1. six-coordinated surface site of GaF3(01-12), reaction Ga* + F* + HCOOH(g) → Ga(HCOO)* + HF(g) at a top Ga atom (originally bonded to 6 F), periodic surface cell, 2.01 nm² in area: r2SCAN+rVV10 (remark: not checked against measurements; a state may be metastable) reaction energy of ligand uptake -1.15 eV
2. α-AlF3(01-12) with one added AlF3 unit, reaction Al(OH)* + F* + H2O(g) → Al(OH)2* + HF(g) at the added Al atom (originally bonded to 5 F), 1.92 nm² cell: rev-vdW-DF2//r2SCAN+rVV10 (remark: not checked against measurements) reaction energy of ligand uptake 0.09 eV